DFT results

Formula; Space group; Method; Valence-band separation E_v1 − E_v2 [eV]
C18H16FNO2S2; P-1; r²SCAN+rVV10; 0.00
tetragonal ZrP2Se6; P4_2/m, #84; r²SCAN+rVV10; 0.00
BiZrTaO6; P-31c; r2SCAN meta-GGA; 1.14
monoclinic Sr2CaWO6 (strontium calcium tungsten oxide); C2/m, #12; r2SCAN meta-GGA; 0.08
monoclinic InK2P2S7; C2/m, #12; r²SCAN+rVV10; 0.03
Li2PbHgBr6; R3; r²SCAN+rVV10; 0.34
orthorhombic CsAuS (cesium gold sulfide); Cmcm, #63; r²SCAN+rVV10; 1.13
orthorhombic LaYCo2O6 (lanthanum yttrium cobalt oxide); Pmc2_1, #26; r²SCAN+U; 0.00